First-principles data

- a-In-Ga-O (cation ratio In:Ga = 1:2), Ga atom (bonded to 5 O; 2.83 Å from the defect) at an O vacancy (charge 0; the missing O was bonded to 1 In and 2 Ga; nearest metals Ga at 1.2 Å, In at 2.2 Å, Ga at 2.6 Å, Ga at 2.8 Å and Ga at 3.5 Å): HSE06 on r2SCAN geometries (remark: such values missed their lab check; a learned potential made the glass; the sign means little, as η is near 1) quadrupole coupling C_Q of ⁷¹Ga -12.7 MHz
- amorphous indium gallium zinc oxide with an atomic ratio of In:Ga:Zn = 1:4:1, Ga atom (bonded to 5 O; 3.20 Å from the defect) at an O vacancy (charge 0; the missing O was bonded to 3 In and 1 Ga; nearest metals Ga at 1.6 Å, In at 1.8 Å, In at 2.6 Å, In at 2.7 Å and Ga at 3.2 Å): LAK on r2SCAN geometries (remark: such values missed their lab check; a learned potential made the glass) quadrupole coupling C_Q of ⁷¹Ga -20.4 MHz
- a-In-Ga-O (cation ratio In:Ga = 3:1), Ga atom (bonded to 4 O; 3.59 Å from the defect) at an O vacancy (charge 0; the missing O was bonded to 2 In and 1 Ga; nearest metals In at 1.9 Å, In at 2.1 Å, Ga at 2.1 Å, In at 3.4 Å and In at 3.5 Å): HSE06 on r2SCAN geometries (remark: such values missed their lab check; a learned potential made the glass; it may ionize in a larger cell; the sign means little, as η is near 1) quadrupole coupling C_Q of ⁷¹Ga 17.3 MHz
- a-Ga-Zn-O (cation ratio Ga:Zn = 2:1), Ga atom (bonded to 4 O; 2.23 Å from the defect) at interstitial H (charge +1; as a hydroxyl; nearest metals Ga at 2.2 Å, Ga at 2.4 Å, Ga at 2.6 Å, Ga at 3.1 Å and Zn at 3.3 Å): r2SCAN meta-GGA (remark: such values missed their lab check; a learned potential made the glass) quadrupole coupling C_Q of ⁷¹Ga -11.1 MHz, field-gradient asymmetry η 0.71
- a-Ga-Zn-O (cation ratio Ga:Zn = 5:1), Ga atom (bonded to 4 O; 2.33 Å from the defect) at interstitial H (charge -1; as H on metal; nearest metals Ga at 1.6 Å, Ga at 2.3 Å, Ga at 2.8 Å, Ga at 2.9 Å and Zn at 3.0 Å): r2SCAN meta-GGA (remark: such values missed their lab check; a learned potential made the glass; usually not the lowest form at this charge; the sign means little, as η is near 1) quadrupole coupling C_Q of ⁷¹Ga -10.8 MHz, field-gradient asymmetry η 0.99
- Ga2O3 with an amorphous structure, Ga atom (bonded to 5 O; 2.87 Å from the defect) at interstitial H (charge -1; as H on metal; nearest metals Ga at 1.7 Å, Ga at 1.8 Å, Ga at 2.6 Å, Ga at 2.9 Å and Ga at 3.2 Å): HSE06 on r2SCAN geometries (remark: such values missed their lab check; a learned potential made the glass; usually not the lowest form at this charge) quadrupole coupling C_Q of ⁷¹Ga 8.1 MHz
- amorphous indium gallium zinc oxide with an atomic ratio of In:Ga:Zn = 3:2:1, Ga atom (bonded to 4 O; 3.95 Å from the defect) at an O vacancy (charge +2; the missing O was bonded to 1 In, 1 Ga and 2 Zn; nearest metals In at 2.2 Å, Zn at 2.3 Å, Ga at 2.5 Å, Zn at 2.6 Å and In at 3.6 Å): LAK on r2SCAN geometries (remark: such values missed their lab check; a learned potential made the glass; includes a lasting rearrangement of the glass) quadrupole coupling C_Q of ⁷¹Ga 12.6 MHz
- a-In-Ga-O (cation ratio In:Ga = 1:5), Ga atom (bonded to 4 O; 2.82 Å from the defect) at an O vacancy holding two H (charge +2; as one H on metal and a hydroxyl; the missing O was bonded to 3 Ga; nearest metals Ga at 1.9 Å, Ga at 2.2 Å, Ga at 2.3 Å, In at 3.5 Å and Ga at 3.7 Å): HSE06 on r2SCAN geometries (remark: such values missed their lab check; a learned potential made the glass) quadrupole coupling C_Q of ⁷¹Ga 21.8 MHz
- amorphous indium gallium zinc oxide with an atomic ratio of In:Ga:Zn = 2:3:1, Ga atom (bonded to 4 O at 1.84 to 1.88 Å) (the higher in coupling of 2 such), quenched, defect-free, sample ID 7: r2SCAN with semicore states (remark: such values missed their lab check; a learned potential made the glass) quadrupole coupling C_Q of ⁷¹Ga -15.1 MHz
- amorphous indium gallium zinc oxide with an atomic ratio of In:Ga:Zn = 3:1:2, Ga atom (bonded to 4 O; 3.45 Å from the defect) at an O vacancy (charge 0; the missing O was bonded to 1 In and 2 Zn; nearest metals Zn at 1.7 Å, Zn at 1.8 Å, In at 1.8 Å, In at 3.2 Å and Ga at 3.5 Å): r2SCAN meta-GGA (remark: such values missed their lab check; a learned potential made the glass) quadrupole coupling C_Q of ⁷¹Ga 19.5 MHz, field-gradient asymmetry η 0.30
- amorphous Ga-Zn oxide (Ga:Zn = 1:1), Ga atom (bonded to 4 O at 1.81 to 1.97 Å), defect-free, quenched sample 8: LAK on r2SCAN geometries (remark: such values missed their lab check; a learned potential made the glass) quadrupole coupling C_Q of ⁷¹Ga -20.4 MHz
- amorphous In-Ga oxide (In:Ga = 1:1), Ga atom (neighbours O at 1.86, 1.89, 1.97 and 2.16 Å; H at 1.65 Å; nearest metal In at 2.90 Å; 1.65 Å from the defect) at an O vacancy holding two H (charge 0; as two H on metals; the missing O was bonded to 2 In and 2 Ga; nearest metals Ga at 2.2 Å, Ga at 2.2 Å, In at 2.3 Å, In at 2.8 Å and In at 3.4 Å): LAK on r2SCAN geometries (remark: such values missed their lab check; a learned potential made the glass) quadrupole coupling C_Q of ⁷¹Ga -23.5 MHz, field-gradient asymmetry η 0.71
- amorphous In-Ga-Zn oxide (In:Ga:Zn = 1:3:2), Ga atom (bonded to 4 O; 3.56 Å from the defect) at an O vacancy with one H 2.1 Å away (charge -1; as H on metal; the missing O was bonded to 1 In, 1 Ga and 1 Zn; the metals nearest to the vacant site are Zn at 1.5 Å, Ga at 1.6 Å, In at 2.4 Å, Ga at 3.1 Å and Zn at 3.3 Å): HSE06 on r2SCAN geometries (remark: such values missed their lab check; a learned potential made the glass; the structure isn't a minimum in HSE06; metals trap two of the electrons, and in HSE06 such forms are almost never as stable as charge +1) quadrupole coupling C_Q of ⁷¹Ga -8.6 MHz
- amorphous indium gallium zinc oxide with an atomic ratio of In:Ga:Zn = 1:1:4, Ga atom (bonded to 4 O; 3.62 Å from the defect) at an O vacancy (charge 0; the missing O was bonded to 1 In and 3 Zn; nearest metals Zn at 1.5 Å, Zn at 1.6 Å, Zn at 1.6 Å, In at 2.4 Å and Zn at 3.6 Å): r2SCAN meta-GGA (remark: such values missed their lab check; a learned potential made the glass; the sign means little, as η is near 1) quadrupole coupling C_Q of ⁷¹Ga 10.3 MHz, field-gradient asymmetry η 0.98
- amorphous indium gallium zinc oxide with an atomic ratio of In:Ga:Zn = 1:2:1, Ga atom (bonded to 4 O; 3.16 Å from the defect) at an O vacancy (charge +2; the missing O was bonded to 1 In and 2 Ga; nearest metals In at 2.4 Å, Ga at 2.4 Å, Zn at 2.7 Å, Zn at 2.8 Å and Zn at 3.0 Å): LAK on r2SCAN geometries (remark: such values missed their lab check; a learned potential made the glass; the sign means little, as η is near 1) quadrupole coupling C_Q of ⁷¹Ga -10.3 MHz
- low-density amorphous InGaZnO4 (5.53 g/cm³), Ga atom (bonded to 5 O; to 4 O without the defect; 3.55 Å from the defect) at an O vacancy holding one H (charge -1; as H on metal; the missing O was bonded to 3 In and 1 Zn; nearest metals Zn at 2.1 Å, In at 2.3 Å, In at 2.5 Å, In at 2.5 Å and In at 2.8 Å): LAK on r2SCAN geometries (remark: such values missed their lab check; a learned potential made the glass; it may ionize in a larger cell; metals trap two of the electrons, and in HSE06 such forms are almost never as stable as charge +1) quadrupole coupling C_Q of ⁷¹Ga -5.4 MHz
- amorphous In-Ga-Zn oxide (In:Ga:Zn = 1:3:6), Ga atom (bonded to 5 O; 3.18 Å from the defect) at interstitial H (charge -1; as a hydroxyl; nearest metals Zn at 2.6 Å, Zn at 2.6 Å, Zn at 2.6 Å, Ga at 2.6 Å and Zn at 2.8 Å): HSE06 on r2SCAN geometries (remark: such values missed their lab check; a learned potential made the glass; it may ionize in a larger cell; metals trap two of the electrons, and in HSE06 such forms are almost never as stable as charge +1; includes a lasting rearrangement of the glass) quadrupole coupling C_Q of ⁷¹Ga -27.0 MHz
- amorphous indium gallium zinc oxide with an atomic ratio of In:Ga:Zn = 2:1:3, Ga atom (bonded to 4 O at 1.84 to 1.91 Å), quenched, defect-free, sample ID 6: LAK on r2SCAN geometries (remark: such values missed their lab check; a learned potential made the glass) quadrupole coupling C_Q of ⁷¹Ga -21.3 MHz
- a-Ga-Zn-O (cation ratio Ga:Zn = 1:2), Ga atom (bonded to 4 O; 3.93 Å from the defect) at an O vacancy (charge +2; the missing O was bonded to 1 Ga and 2 Zn; nearest metals Zn at 2.0 Å, Ga at 2.0 Å, Zn at 2.2 Å, Ga at 3.2 Å and Zn at 3.2 Å): r2SCAN meta-GGA (remark: such values missed their lab check; a learned potential made the glass; includes a lasting rearrangement of the glass; the sign means little, as η is near 1) quadrupole coupling C_Q of ⁷¹Ga 9.5 MHz, field-gradient asymmetry η 0.92